| Formula | Space group | Theory | 11 component of the elastic stiffness tensor in Voigt notation [GPa] | 12 component of the elastic stiffness tensor in Voigt notation [GPa] | 13 component of the elastic stiffness tensor in Voigt notation [GPa] | 22 component of the elastic stiffness tensor in Voigt notation [GPa] | 23 component of the elastic stiffness tensor in Voigt notation [GPa] | 33 component of the elastic stiffness tensor in Voigt notation [GPa] |
|---|---|---|---|---|---|---|---|---|
| Ba3Zn2Bi2Sb2 | C2/m, No. 12 | r²SCAN+rVV10 | 62.8 | 22.9 | 15.5 | 59.8 | 32.2 | 58.2 |